Simulation summary

Calculations on amorphous Mg45Al40.5Si14.5 oxide with DFT (r2SCAN) (remark: a learned potential made the glass) yield an energy of formation per atom of -2.986 eV/atom.